First-principles data

At the DFT (PBEsol) level, AuCu₃La₂As₄ (No. 115) (remark: doubtful) shows a density of states within about 0.4 eV of the Fermi level of 0.241 states/eV per atom.

At the r2SCAN meta-GGA level, neutral scandium on the platinum site (Sc(Pt)) (5-fold site) in CuPt₃Sc₂Si₄ (No. 115) (supercell of 40 atoms) shows a density of states within about 0.4 eV of the Fermi level of 0.410 states/eV per atom.

According to DFT (PBEsol), a neutral vacant chromium site (Va(Cr)) (site 1 of 2) in W₂TiCr₂N₅ (No. 156) (supercell of 40 atoms) has a density of states within about 0.4 eV of the Fermi level of 0.484 states/eV per atom, a spin polarisation near the Fermi level of 4.14 %, a net spin moment of the cell of 2.318 μB and a largest spin moment on one atom of 0.561 μB.

At the r2SCAN meta-GGA level, Cu substituting for Mg in MgHfAl2 (P4/mmm) (1 in 8) shows a density of states within about 0.4 eV of the Fermi level of 0.290 states/eV per atom.

At the DFT (PBEsol) level, neutral boron at an interstitial site (Bᵢ) in Al₃Ag₅ (No. 115) (supercell of 32 atoms) shows a density of states within about 0.4 eV of the Fermi level of 0.291 states/eV per atom.

At the AM05 level, a tin substitutional on gallium (Sn(Ga)) in GaZnIr₂ (No. 225) (1 out of 8) (remark: doubtful) shows a density of states within about 0.4 eV of the Fermi level of 0.281 states/eV per atom.

At the WC level, Sn₄HgCdPb₂Se₈ (No. 10) shows a density of states within about 0.4 eV of the Fermi level of 0.200 states/eV per atom.

Measurements on GaFe3 (Fm-3m) find an ordered moment of 2.18 μB (for Fe, 298 K, site D). At the r2SCAN meta-GGA level, D019 GaFe₃ (No. 194) shows a density of states within about 0.4 eV of the Fermi level of 0.618 states/eV per atom, a spin polarisation near the Fermi level of -44.59 % and a largest spin moment on one atom of 2.634 μB.

At the HSE06 hybrid DFT level, a neutral vacant aluminum site (Va(Al)) (next to 6 Al, 4 Cu and 1 Pt) in Al₉Cu₂Ni₂Pt₂ (No. 164) (supercell of 45 atoms) shows a density of states within about 0.4 eV of the Fermi level of 0.195 states/eV per atom.

According to LDA+SOC, Nb₂TaHf₄C₇ (No. 8) has a density of states within about 0.4 eV of the Fermi level of 0.278 states/eV per atom.

At the HISS level, Sn₂FeSr₃O₉ (No. 164) shows a density of states within about 0.4 eV of the Fermi level of 0.073 states/eV per atom, a spin polarisation near the Fermi level of 100 % and a largest spin moment on one atom of 3.820 μB.

At the HSE06 hybrid DFT level, Ga₂NiCuZr₈ (No. 89) shows a density of states within about 0.4 eV of the Fermi level of 0.924 states/eV per atom and a highest zone-centre vibration of the computed cell of 232.0 cm⁻¹.

At the rVV10 level, a phosphorus substitutional on sulfur (P(S)) (next to 1 Mo and 2 W) in MoW₂SnS₈ (No. 25) (1 out of 16) shows a density of states within about 0.4 eV of the Fermi level of 0.312 states/eV per atom.

According to MS-B86bl, Al₂Ru₃B₂ (No. 65) has a density of states within about 0.4 eV of the Fermi level of 0.392 states/eV per atom.

According to rVV10, NbTi2Te5Se (Cm) has a density of states within about 0.4 eV of the Fermi level of 0.610 states/eV per atom and an energy of mixing from NbTi2Te6 and NbTi2Se6 in the C2/m structure of 0.072 meV/atom.

According to SOGGA11, Mo₃ZrS₈ (No. 187) has a density of states within about 0.4 eV of the Fermi level of 0.138 states/eV per atom.

At the r2SCAN meta-GGA level, a neutral vacant barium site (Va(Ba)) (14-fold site) in BiPd₂Ba₅ (No. 69) (supercell of 32 atoms) (remark: doubtful: the average over energy may be far from the value at the Fermi level itself, and can even change the other way) shows a density of states within about 0.4 eV of the Fermi level of 0.778 states/eV per atom.

According to HSE06 hybrid DFT, neutral silver on the titanium site (Ag(Ti)) in AlAgRuTi (No. 119) (supercell of 36 atoms) has a density of states within about 0.4 eV of the Fermi level of 0.324 states/eV per atom.

According to HSE06 hybrid DFT, a sulfur substitutional on phosphorus (S(P)) in SrGe₂P₂ (No. 166) (1 out of 14) has a density of states within about 0.4 eV of the Fermi level of 0.165 states/eV per atom.

At the DFT (PBEsol) level, a cobalt substitutional on ruthenium (Co(Ru)) in L12 Ru₃Nb (No. 221) (8.33% Co doping) shows a density of states within about 0.4 eV of the Fermi level of 1.097 states/eV per atom.

According to r2SCAN meta-GGA, a lead substitutional on aluminum (Pb(Al)) in MoSi2-type AlAu₂ (1 out of 9) has a density of states within about 0.4 eV of the Fermi level of 0.269 states/eV per atom.

According to r²SCAN+SOC, Y₂TeSe (No. 160) (remark: doubtful: the average over energy may be far from the value at the Fermi level itself, and can even change the other way) has a density of states within about 0.4 eV of the Fermi level of 0.339 states/eV per atom.

According to r2SCAN meta-GGA, a neutral Mn vacancy in Hf2MnCo3 (R-3m) (24-atom cell) has a density of states within about 0.4 eV of the Fermi level of 0.869 states/eV per atom, a spin polarisation near the Fermi level of -33.77 %, a net spin moment of the cell of 19.38 μB and a largest spin moment on one atom of 2.932 μB.

At the HSE06 hybrid DFT level, SnZnAu₂Sr (No. 119) shows a density of states within about 0.4 eV of the Fermi level of 0.376 states/eV per atom.